formula; space group; system; method; remark; γ_surf [J m-2]
Sr2Sc2Bi2S; I4/mmm; (100) surface, 9.7 Å film; r2SCAN meta-GGA; -; 0.6
double perovskite La2ZnPtO6(010); -; 11.4 Å film; r2SCAN+D3(BJ); -; 1.7
As1 Ge1 Ni1 Zr1(100); P4/nmm; 5.6 Å film; MACE-MPA-0 (machine-learned potential); -; 1.4
Mo3 Nb2 Ta1(110); P4/mmm; 9.0 Å film; SevenNet-0 (machine-learned potential); -; 2.5
Pt4GaSn; P4/mmm; (101) surface, 10.2 Å film; DFT (PBEsol); -; 1.5
Ba1 Pt4 Si4(100); I4/m; 12.7 Å film; optPBE-vdW; doubtful: it includes the strain energy of another functional's geometry; 1.3
Fe1 Mg1 Sc2(110); P4/mmm; 8.8 Å film; r2SCAN meta-GGA; doubtful: the cells may be in different spin or electronic states, so their differences needn't come from the stated change; 1.6
As2 Ca1 Cu2(11-20); P-3m1; 8.0 Å film; r2SCAN+SOC; doubtful: it includes the strain energy of another functional's geometry; 0.8
double perovskite Ba2YOsO6(110); -; 8.8 Å film; MACE-MPA-0 (machine-learned potential); not the ground state; 1.2
Ca5 Ge1 Zn4(110); P4/mmm; 10.1 Å film; BEEF-vdW; doubtful: it includes the strain energy of another functional's geometry; 0.7
Be6 Ni1 Zn1(11-20); R-3m; 5.5 Å film; SG4; doubtful: it includes the strain energy of another functional's geometry; 2.0
B1 Mn2 Rh6(111); Fm-3m; 8.9 Å film; r2SCAN+rVV10; doubtful: it includes the strain energy of another functional's geometry; 2.4
Ag1 Al1(100); C2/m; 12.2 Å film; EAM (force field); -; 1.0
Au3 Cu1(001); Pmmn; 9.8 Å film; r2SCAN meta-GGA; -; 1.0
Ag1 Au2 Pd3 Sn6(100); C2/m; 6.6 Å film; HSE06 hybrid DFT; doubtful: it includes the strain energy of another functional's geometry; 0.9
TiBi2; I4/mcm; (101) surface, 11.2 Å film; DFT (PBEsol); -; 0.8
Ca1 Cs4 F5(001); I4/m; 9.0 Å film; HSEsol; doubtful: it includes the strain energy of another functional's geometry; 0.2
As1 Cu1 O1 Th1(100); P4/nmm; 5.9 Å film; MACE-MPA-0 (machine-learned potential); -; 1.2
Nb4AlB; P4/mcc; (101) surface, 7.7 Å film; WC; doubtful: it includes the strain energy of another functional's geometry; 2.8
Hf1 Ir2 Mg1(110); P4/mmm; 11.4 Å film; DFT (PBEsol); -; 2.2
C2 Cu1 U1(100); P4/nmm; 3.5 Å film; PBEsol+SOC; -; 2.3
Ag1 Pd1 Si2 Sr1(100); I-4m2; 4.3 Å film; DFT (PBEsol); -; 1.0
Cu2 Mo1 Ti3(110); P4/mmm; 8.9 Å film; r2SCAN+SOC; -; 2.1
CaLaO4; Cm; (010) surface, 6.0 Å film; DFT (PBEsol); -; 0.8